crystal  symmetry  system  method  remark  classical electron trapping barrier from configuration-coordinate potential energy curves, defect charge -1 before capture [eV]
monoclinic HfO2  P21/c  La on Hf's site next to a vacancy of O, on the O site with 3 Hf neighbours at a mean 2.08 Å, net spin 0 μB at charge -1 and 1 μB at charge -2  r2SCAN  one charge would lose its carrier to a band; such barriers missed their lab check, and real ones can be far lower  0.20